Computed values

At the r2SCAN+rVV10 level, amorphous Si43Y26Zr24B7 oxide (remark: a learned potential made the glass) shows a harmonic lattice specific heat C$_V$ at 500 K of 0.678 J/g·K and a harmonic lattice specific heat C$_V$ at 600 K of 0.712 J/g·K.
At the r2SCAN+rVV10 level, amorphous Si$_{0.78}$B$_{0.22}$O$_{1.35}$N$_{0.36}$ (remark: a learned potential made the glass; the cells have voids) shows a harmonic lattice specific heat C$_V$ at 100 K of 0.248 J/g·K, a harmonic lattice specific heat C$_V$ at 150 K of 0.401 J/g·K, a harmonic lattice specific heat C$_V$ at 200 K of 0.535 J/g·K, a harmonic lattice specific heat C$_V$ at 250 K of 0.651 J/g·K, a harmonic lattice specific heat C$_V$ at 300 K of 0.750 J/g·K and a harmonic lattice specific heat C$_V$ at 400 K of 0.903 J/g·K.
According to r2SCAN+rVV10, amorphous Te$_{61}$Ge$_{33}$Se$_6$ (remark: a learned potential made the glass) has a harmonic lattice specific heat C$_V$ at 100 K of 0.184 J/g·K, a harmonic lattice specific heat C$_V$ at 150 K of 0.208 J/g·K, a harmonic lattice specific heat C$_V$ at 200 K of 0.218 J/g·K, a harmonic lattice specific heat C$_V$ at 250 K of 0.224 J/g·K, a harmonic lattice specific heat C$_V$ at 300 K of 0.227 J/g·K and a harmonic lattice specific heat C$_V$ at 400 K of 0.230 J/g·K.
According to r2SCAN+rVV10, amorphous PbO/WO$_3$-doped TiO$_2$ (8 mol% PbO and 8 mol% WO$_3$) (remark: a learned potential made the glass) has a harmonic lattice specific heat C$_V$ at 100 K of 0.204 J/g·K, a harmonic lattice specific heat C$_V$ at 150 K of 0.319 J/g·K, a harmonic lattice specific heat C$_V$ at 200 K of 0.410 J/g·K, a harmonic lattice specific heat C$_V$ at 250 K of 0.480 J/g·K, a harmonic lattice specific heat C$_V$ at 300 K of 0.531 J/g·K and a harmonic lattice specific heat C$_V$ at 400 K of 0.598 J/g·K.
According to r2SCAN+rVV10, amorphous ZnO-In$_2$O$_3$-SiO$_2$ (22.2 mol% SiO$_2$ and 17 mol% In$_2$O$_3$, balance ZnO) (remark: a learned potential made the glass) has a harmonic lattice specific heat C$_V$ at 100 K of 0.214 J/g·K, a harmonic lattice specific heat C$_V$ at 150 K of 0.305 J/g·K, a harmonic lattice specific heat C$_V$ at 200 K of 0.375 J/g·K, a harmonic lattice specific heat C$_V$ at 250 K of 0.427 J/g·K, a harmonic lattice specific heat C$_V$ at 300 K of 0.466 J/g·K and a harmonic lattice specific heat C$_V$ at 400 K of 0.518 J/g·K.
According to r²SCAN, amorphous Co$_{63}$B$_{24}$Nb$_{13}$ (remark: a learned potential made the glass) has a harmonic lattice specific heat C$_V$ at 100 K of 0.208 J/g·K, a harmonic lattice specific heat C$_V$ at 150 K of 0.296 J/g·K, a harmonic lattice specific heat C$_V$ at 200 K of 0.350 J/g·K, a harmonic lattice specific heat C$_V$ at 250 K of 0.385 J/g·K, a harmonic lattice specific heat C$_V$ at 300 K of 0.409 J/g·K and a harmonic lattice specific heat C$_V$ at 400 K of 0.436 J/g·K.
At the r2SCAN+rVV10 level, amorphous HfO$_2$-Sc$_2$O$_3$-ZrO$_2$ (24 mol% ZrO$_2$ and 14.3 mol% Sc$_2$O$_3$, balance HfO$_2$) (remark: a learned potential made the glass) shows a harmonic lattice specific heat C$_V$ at 100 K of 0.137 J/g·K, a harmonic lattice specific heat C$_V$ at 150 K of 0.212 J/g·K, a harmonic lattice specific heat C$_V$ at 200 K of 0.271 J/g·K, a harmonic lattice specific heat C$_V$ at 250 K of 0.315 J/g·K, a harmonic lattice specific heat C$_V$ at 300 K of 0.347 J/g·K and a harmonic lattice specific heat C$_V$ at 400 K of 0.387 J/g·K.
At the r2SCAN+rVV10 level, amorphous Se$_{60}$Ge$_{24}$S$_{16}$ (remark: a learned potential made the glass) shows a harmonic lattice specific heat C$_V$ at 100 K of 0.226 J/g·K, a harmonic lattice specific heat C$_V$ at 150 K of 0.278 J/g·K, a harmonic lattice specific heat C$_V$ at 200 K of 0.306 J/g·K, a harmonic lattice specific heat C$_V$ at 250 K of 0.322 J/g·K, a harmonic lattice specific heat C$_V$ at 300 K of 0.331 J/g·K and a harmonic lattice specific heat C$_V$ at 400 K of 0.342 J/g·K.